According to PBEsol+SOC + Landauer transport, the Ru(0001)/OsAl(110) junction between hcp Ru and CsCl-type OsAl (lowest layer listed first, 10 and 5 surface cells matched, strain within 2.4%, close-packed rows parallel) (remark: the same calculation in r2SCAN missed its lab check on sharp joins of pure metals; an idealized interface) has a specific resistance (resistance × area) of 1.06 fΩ m², a mean electron reflectance for upward incidence from the lower Ru of 65.6 %, a mean electron reflection probability for incidence from the upper OsAl of 54.2 % and a Landauer conductance per unit area of 0.5679 ×10¹⁵ S/m².
At the r2SCAN + Landauer transport level, the N-terminated NaCl-type TaN(111)/fcc Cu(111) heterostructure (stacking from bottom to top, 9:13 coincidence cell, strain ≤ 1.2%, close-packed rows rotated by 14° from one crystal to the next) (remark: this method missed its lab check on sharp joins of pure metals; an idealized interface; a form of nearly equal energy has another resistance; a layer is distorted or partly rebuilt) shows a specific resistance (resistance × area) of 3.83 fΩ m², an average reflection probability R for electrons incident from the upper Cu side of 80.3 % and a Landauer conductance per unit area of 0.2185 ×10¹⁵ S/m².